AsIn2P in P3m1, (11-20) facet, 6.3 Å thin film / DFT-PBEsol / theoretical E_gap 1.07 eV